{"formula": "TiSiO4", "sg": "#119", "xc": "LDA", "ΔEf [eV/atom]": -3.1}
{"formula": "Mg4ZnO5", "sg": "#87", "xc": "r²SCAN", "ΔEf [eV/atom]": -2.7}
{"formula": "TaNbRu", "sg": "#69", "xc": "PBEsol", "ΔEf [eV/atom]": -0.1}
{"formula": "Hf4NiCu", "sg": "#123", "xc": "TPSS", "remark": "doubtful: it includes the strain energy of another functional's geometry", "ΔEf [eV/atom]": -0.2}
{"formula": "MgLaCuZn", "sg": "F-43m", "xc": "rev-vdW-DF2", "ΔEf [eV/atom]": -0.3}
{"formula": "CuPS", "sg": "Pmn21", "xc": "revTPSS", "remark": "doubtful: it includes the strain energy of another functional's geometry", "ΔEf [eV/atom]": 0.0}
{"formula": "CaPtSi2", "sg": "#194", "xc": "MACE-MPA-0 (machine-learned potential)", "ΔEf [eV/atom]": -0.7}
{"formula": "Rh2In3", "sg": "#164", "xc": "HSE06", "ΔEf [eV/atom]": -0.5}
{"formula": "CaIr3B", "sg": "#221", "xc": "SevenNet-l3i5 (machine-learned potential)", "ΔEf [eV/atom]": -0.3}
{"formula": "AlB2-type YB2", "sg": "#191", "xc": "RPA@r2SCAN", "ΔEf [eV/atom]": -0.7}
{"formula": "LaIrBiO6", "sg": "#149", "xc": "HSE06", "ΔEf [eV/atom]": -1.6}
{"formula": "TaC", "sg": "#189", "xc": "optB86b-vdW", "ΔEf [eV/atom]": -0.2, "experiment": "TaC (Fm-3m): formation enthalpy -35 kcal/mol (298 K)"}